Task: estimate the HSE06 hybrid DFT result for Re at an interstitial site in diamond cubic Si (charge -1, spin 1, about Td symmetry, nucleus: Si with 4 Si at 2.35 to 2.36 Å, 8.17 Å from the atom with the most spin, mean of 12 alike) (remark: sensitive to the k-mesh).
Answer: net unpaired spin inside the atomic Voronoi polyhedron 0.006 electrons, spin-up minus spin-down s occupation in the atom's PAW sphere 0.001 electrons and p-orbital spin population in the atom's PAW sphere 0.001 electrons